DFT results

With HSE, we obtain for the vacancy-Mg pair (V_{Al}–Mg_{Al}) in theta-Al2O3 (charge -1, spin 3/2, on the Al site with 4 O at a mean 1.77 Å and the Al site with 6 O at a mean 1.93 Å, about Cs symmetry, nucleus: O with 3 Al at 1.89 to 1.91 Å and 1 O at 2.17 Å, 5.57 Å from the atom with the most spin) (remark: the ground state is unsure) a principal ¹⁷O hyperfine value (smallest in size) of 18.8 MHz, a principal ¹⁷O hyperfine value (middle in size) of 19.0 MHz, a principal ¹⁷O hyperfine value (largest in size) of -70.0 MHz and a core-polarization part of the isotropic ¹⁷O hyperfine coupling of 25.1 MHz.

Calculations on the Zr-Y pair (Zr_{Hf}–Y_{Hf}) in m-HfO2 (charge 0, spin 1/2, about C1 symmetry, nucleus: O with 3 Hf at 2.05 to 2.17 Å, 2.62 Å from the atom with the most spin) with HSE yield a principal ¹⁷O hyperfine value (smallest in size) of -0.19 MHz, a principal ¹⁷O hyperfine value (middle in size) of -0.33 MHz, a principal ¹⁷O hyperfine value (largest in size) of -45.3 MHz and a core-polarization part of the isotropic ¹⁷O hyperfine coupling of 12.7 MHz.